thermal ALD of CoSi2 on Si-terminated CoSi2(111) from CoCp(CO)2, then SiH4, doses: 10 Pa for 2 s then 100 Pa for 10 s, with 5 s purges
functional: a mean-field microkinetic model on optB88-vdW//rev-vdW-DF2 (worse than guessing on published processes)
remark: this model missed its lab check; growth from the precursor alone may be false; the model has no sink for the precursor's carbon, so any that stays limits growth; no growth of CoSi2, with solid C favoured; that may be false, as this functional puts deposition too far uphill
net Co GPC at 400 °C: 0.055 atoms/nm²
net Si GPC at 400 °C: 0.11 atoms/nm²